First-principles data

Be1 Ge1 Li3 P3 (space group Cm, no. 8) / TASK / calculated band-gap energy: 1.4 eV
Ca2Bi (space group I4/mmm) / HSE06 / calculated direct gap E_g^dir: 0.69 eV